First-principles data

According to harmonic transition-state theory on optB88-vdW//rev-vdW-DF2, the reaction CHCCHCC* → CHCCCC* + H* on Al/Ru-terminated RuAl(110) (remark: the same calculation in rev-vdW-DF2 missed its lab check on barriers) has a log₁₀ of the forward rate constant kf (s⁻¹) at 200 °C of -1.1, a log₁₀ of the forward rate constant kf (s⁻¹) at 300 °C of 1.5, a log₁₀ of the forward rate constant kf (s⁻¹) at 400 °C of 3.3 and a 300 °C reverse rate constant per site at unit coverages, log10(k/s⁻¹) of 6.3.

According to LAK on r2SCAN geometries, an O atom (bonded to 2 In and 2 Zn at 1.98 to 2.20 Å) in amorphous In-Zn oxide (In:Zn = 1:1) (defect-free, quenched sample 6) (remark: such values missed their lab check; a learned potential made the glass) has a C_Q(¹⁷O) of 3.55 MHz.